Within r²SCAN+rVV10, CaFeP in P4/nmm is found to have a μ$_{0M}$ of 0.66 T and an electron spin polarisation at ε$_F$ of -46 %.